Calculated properties

Task: estimate the r2SCAN on HSE06 geometries result for antisite nitrogen on the silicon sublattice (N_Si) in beta-silicon nitride (charge +2, spin 1/2, about Cs symmetry, nucleus: N with 3 Si at 1.72 to 1.73 Å, 2.8 Å from the atom with the most spin, mean of 2 alike).
Answer: ¹⁴N nuclear quadrupole coupling constant -2.19 MHz and site spin magnetisation (Voronoi-cell integration) 0.018 electrons